DFT results

Within r²SCAN, zirconium tantalum nitride (ZrTa₃N₆) (Pmc2₁, no. 26) is found to have a net magnetization of 0.0 Bohr magnetons per atom.